First-principles data

Formula  Symmetry  Functional  Remark  Incompressibility [GPa]  observed
hexagonal Ti4InGeC2  P-6m2  PET-MAD-S 1.6 (machine-learned potential)  -  129  -
Zn6Se2Te3S  P1  GGA-PBEsol  -  58  -
Ca2CrMoO8  I-4m2  PET-OMAD-S (machine-learned potential)  -  75  -
orthorhombic CoPtMn  Imm2  PET-OMat-S (machine-learned potential)  -  306  -
rhombohedral Ba3Lu4O9  R32  SevenNet-0 (machine-learned potential)  -  108  -
rhombohedral ScAlO3  R3c  r²SCAN  -  195  ScAlO3 (orthorhombic perovskite, Pnma): bulk modulus = 232 GPa (298 K)
orthorhombic Cd4BeTe5  Imm2  GGA-PBEsol  -  44  -
monoclinic ZnCd3O2S2  C2  MACE-MPA-0+D3(BJ) (machine-learned potential)  -  81  -
hexagonal ordered Hg0.5Zn0.5Se  P6_3mc  Stillinger-Weber (force field)  -  59  -
GaAlAsN  Pmc21  PET-OMAD-S (machine-learned potential)  -  109  -
trigonal MgCd2As2  P-3m1  WC  -  62  -
rhombohedral Sr2PtRh3  R-3m  MACE-MPA-0 (machine-learned potential)  -  107  -
trigonal Hf3MoSe5Te3  P3m1  rVV10  -  35  -
tetragonal ordered ZnSe0.25Te0.75  I-42m  GGA-PBEsol  -  53  -
Fe2Co3Pt  P4mm  EAM (force field)  doubtful: it relaxed to a cell whose proportions differ from the given one's by over 8%  219  -
trigonal In3PAsSb  P3m1  DFT-LDA  -  58  -
monoclinic Li2CdSiSe2STe  Cm  GGA-PBEsol  -  38  -
cubic Sn7C  P-43m  GGA-PBEsol  -  52  -
rhombohedral CsNa2BiBr6  R3  GGA-PBEsol  -  13  -
rhombohedral Al2O3  R-3  r²SCAN  -  213  Al2O3 (phase not stated): bulk modulus = 252 GPa (300 K)
Cd3Mg3S2Se4  P3m1  PET-OMat-S (machine-learned potential)  -  47  -
Ta2CB  P-6m2  MACE-MPA-0 (machine-learned potential)  -  214  -
orthorhombic Mo3B4  Immm  HSE  -  337  -
orthorhombic PbHgS2  Amm2  vdW-DF-C09  -  59  -
tetragonal ordered BeSe0.4Te0.6  I-4m2  GGA-PBEsol  -  67  -
CaSrSi  F-43m  GGA-PBEsol  -  35  -
triclinic RbCdAsBr3Cl3  P1  HSE  -  14  -
hexagonal Li6AsBi  P-6m2  GGA-PBEsol  -  31  -
NbNi2  Cmcm  SevenNet-0 (machine-learned potential)  -  203  -
cubic ScPdNiIn  F-43m  HSE  -  127  -
BaCu2Si  P63/mmc  GGA-PBEsol  -  65  -
CdCo3Ge2  P6/mmm  MACE-MPA-0 (machine-learned potential)  -  133  -